Computed values

crystal & space group & case & theory & result \\
\hline
LiIn & Pm3̄m, No. 221 & (110) slab, 14.2 Å thick layer & optB86b-vdW & density of states within about 0.2 eV of the Fermi level 0.307 states/eV per atom \\
Au5CuSn6 & C2/m & Ag substituting for Au (site 1 of 3), 1 in 15 & PBEsol & substitution energy 0.40 eV \\